Task: estimate the PBE+U result for MgFe10ZnO16 (Cm).
Answer: a-axis length 10.47 Å, b 6.071 Å, lattice parameter c 10.47 Å and β (conventional cell) 109.1 degrees

Task: estimate the HSE06@PBE result for NaCl-type magnesium telluride.
Answer: calculated VBM–CBM gap 1.07 eV
In the lab, MgTe (phase not stated) shows a band gap of 3.5 eV (approximate value).

Q: What does DFT (PBEsol) give for Mg3Cu5 (C222)?
A: The longest Mg bond length in the first coordination shell is 2.810 Å.

Task: estimate the DFT (PBE) result for SnWO$_5$ (Pm) (uniaxially strained by -3.6% along [001], zero transverse strain).
Answer: ⟨d$_{NN}$⟩ 1.901 Å, shortest W nearest-neighbour distance 1.800 Å and longest W bond length in the first coordination shell 2.025 Å